First-principles data

Crystal; Case; Method; Remark; Energy relative to the polar form [meV per 8-atom cell]
monolayer NbOClI (NbOI2 type, ordered Cl/I bridges, metals paired across the chlorine bridges); in a form with no polar shift, on its own relaxed lattice; r2SCAN+rVV10; not checked against measurements; 9.51
an NbOI2-type monolayer of NbOFCl (Cl and F on alternate bridges, with the metals paired across Cl); in a form with the cell's two metals shifted opposite ways, on the polar form's lattice; DFT-LDA; "not checked against measurements; it has no polar well"; -0.39
an NbOI2-type monolayer of NbOClBr (Cl and Br on alternate bridges, with the metals paired across Cl); in a form with no polar shift, on the polar form's lattice; DFT (r2SCAN); not checked against measurements; 51.46
an NbOI2-type monolayer of NbOF2; in a form with no polar shift, on the polar form's lattice; HSE06 on r2SCAN+rVV10 geometries; not checked against measurements; 30.29